Calculated properties

At the r2SCAN+rVV10 level, the point defect Fe(i) in 2H-molybdenum(IV) telluride shows a Bader charge of the Fe atom (defect charge +1) of 0.22 e, a Bader charge of the Fe atom (defect charge 0) of 0.18 e and a Bader charge of the Fe atom (defect charge -1) of 0.19 e.